First-principles data

formula  symmetry  case  method  remark  result
IrW$_{3}$Ta$_{4}$  Pmmm, No. 47  Ti$_\text{Ta}$ defect (next to 2 Ir and 6 W), site fraction 1/16  r2SCAN+SOC  -  mean density of states in a window of roughly ±0.4 eV centred on E$_{F}$ 0.501 states/eV per atom
Au$_{2}$Sr$_{2}$Ge$_{3}$  P2$_{1}$/m, No. 11  -  r2SCAN+SOC  -  mean density of states in a window of roughly ±0.4 eV centred on E$_{F}$ 0.311 states/eV per atom
Pd$_{5}$FeSb  P4/mmm, No. 123  Co$_\text{Fe}$ defect, site fraction 1/4  r2SCAN  -  mean density of states in a window of roughly ±0.4 eV centred on E$_{F}$ 0.396 states/eV per atom; degree of spin polarisation around E$_{F}$ -3.93 %; total spin magnetic moment of the cell 1.587 Bohr magnetons; highest spin magnetic moment among all atomic sites 3.596 Bohr magnetons
In$_{5}$N$_{3}$As$_{2}$  R$\bar{3}$m, No. 166  P$_\text{N}$ defect (site 1 of 2), P doping level: 11.1%  PBEsol  doubtful: the cells may differ in a second way, such as a distortion that only some of them made, so their differences needn't come from the stated change  mean density of states in a window of roughly ±0.4 eV centred on E$_{F}$ 0.270 states/eV per atom
NiCo$_{5}$Fe$_{6}$  P$\bar{3}$m1, No. 164  -  SOGGA  -  mean density of states in a window of roughly ±0.4 eV centred on E$_{F}$ 0.957 states/eV per atom; degree of spin polarisation around E$_{F}$ -67.58 %; highest spin magnetic moment among all atomic sites 2.715 Bohr magnetons
SnInSb  P3m1, No. 156  Ga$_\text{Sn}$ defect, Ga doping level: 16.7%  HSEsol  -  mean density of states in a window of roughly ±0.4 eV centred on E$_{F}$ 0.334 states/eV per atom
TaZr$_{3}$Ca$_{4}$N$_{8}$  R$\bar{3}$m, No. 166  Hf$_\text{Zr}$ defect, site fraction 1/6  r2SCAN  -  mean density of states in a window of roughly ±0.4 eV centred on E$_{F}$ 0.129 states/eV per atom
Hf2Ru6C  Fm-3m  -  LDA  -  mean density of states in a window of roughly ±0.4 eV centred on E$_{F}$ 1.041 states/eV per atom
AgSbSe$_{3}$  C2/m, No. 12  Va$_\text{Sb}^{0}$ defect, simulation box of 30 atoms  LDA  -  mean density of states in a window of roughly ±0.4 eV centred on E$_{F}$ 0.479 states/eV per atom
GaCu$_{2}$Zr  Fm$\bar{3}$m, No. 225  Hg$_\text{Ga}$ defect, site fraction 1/8  LDA  -  mean density of states in a window of roughly ±0.4 eV centred on E$_{F}$ 0.293 states/eV per atom
Mg2YSnN  P4/mmm  neutral Sn vacancy, 30-atom cell  r2SCAN+D3(BJ)+SOC  -  mean density of states in a window of roughly ±0.4 eV centred on E$_{F}$ 0.176 states/eV per atom
Ti2PtPdGa2  P-6m2  Pb substituting for Ga (next to 3 Pd, 2 Pt and 6 Ti), 1 in 12  OFR2  -  mean density of states in a window of roughly ±0.4 eV centred on E$_{F}$ 0.682 states/eV per atom